formula	symmetry	method	average distance between W and its 8 nearest neighbours [Å]
orthorhombic W2MoTa6Ti3	Immm	r²SCAN	2.768
Nb6Mo3W	Amm2	r²SCAN	2.787
orthorhombic Cu3W2MoTi3Hf3	Imm2	r²SCAN	2.764
Ta3W3Li4	Amm2	r²SCAN	2.786